PBEsol on HSE06 geometries gives a Ca–Ca defect pair (Ca_Al–Ca_Al) in α-alumina (charge -1, spin 1/2, about C1 symmetry, nucleus: Al with 6 O at 1.85 to 1.98 Å, 2.76 Å from the atom with the most spin) (remark: the isotropic part lacks core polarization) an a_iso(²⁷Al) of -10.2 MHz and an axial part b of the aluminum-27 hyperfine interaction (A∥ = A_iso + 2b) of 0.62 MHz.
DD-PBE0 on HSE06 geometries gives Si on Al's site next to a vacancy of N in wurtzite AlN [P63mc] (charge +1, spin 1/2, about Cs symmetry, nucleus: Al with 3 N at 1.88 to 1.90 Å, 3.19 Å from the atom with the most spin, mean of 2 alike) (remark: the isotropic part lacks core polarization) an a_iso(²⁷Al) of 86.8 MHz and an axial part b of the aluminum-27 hyperfine interaction (A∥ = A_iso + 2b) of 7.90 MHz.